Simulation summary

Formula & Symmetry & System & Functional & Remark & Result \\
\hline
YNiC$_2$ & Amm2, No. 38 & - & WC & - & D(E) averaged from about 0.2 eV below to about 0.2 eV above E$_F$ 0.322 states/eV per atom; average band velocity magnitude at E$_F$ 3.540 10⁵ m/s \\
Hf$_2$ZrGeO$_8$ & Amm2, No. 38 & - & SevenNet-l3i5 (machine-learned potential) & - & cell volume per atom 11.4 Å³/atom \\
Ga$_2$Al$_3$As$_5$ & I$\bar{4}$m2, No. 119 & - & revPBE+D3(BJ) & - & cell volume per atom 22.4 Å³/atom \\
YIn$_4$N$_5$ & I4/m, No. 87 & - & DFT (r2SCAN) & - & hole effective mass (harmonic mean over directions) 0.571 m₀ \\
half-Heusler titanium nickel stannide & - & +1.5% equibiaxial strain in (001) & DFT-PBE & - & minimum optical phonon frequency ω$_{min}$ at the Γ point (imaginary modes negative) 202.2 cm^-1 \\
KNaCl$_2$ & R$\bar{3}$m, No. 166 & - & GW (G0W0@PBE) & - & calculated minimum direct energy gap 7.753 eV \\
zinc-blende boron monophosphide & - & +2.25% biaxial strain in (001), no Poisson relaxation & DFT-PBE & - & strain energy 14.64 meV/atom; avg. in-plane stress (+ = tension) 8.466 GPa \\
Al2AsSb & P3m1 & - & PBEsol0 & - & calculated minimum direct energy gap 1.503 eV \\
BiSbSeTe$_2$ & - & two-dimensional structure & DFT (r2SCAN) & - & calculated minimum direct energy gap 1.259 eV \\
CoRhAl2 & P4/mmm & on the lattice of CoNiAl2 & AM05 & - & D(E) averaged from about 0.2 eV below to about 0.2 eV above E$_F$ 0.380 states/eV per atom; average band velocity magnitude at E$_F$ 3.352 10⁵ m/s; spin polarization ratio near the Fermi energy 10.12 %; largest on-site spin moment 0.174 μ_B \\
CdSn3O4 & P4mm & - & MACE-MPA-0+D3(BJ) (machine-learned potential) & without LO-TO splitting & highest Γ-point phonon frequency 484 cm^-1 \\
TaSnC$_2$ & P$\bar{4}$m2, No. 115 & - & DFT (r2SCAN) & doubtful: it includes the strain energy of another functional's geometry & formation energy per atom 0.44 eV per atom \\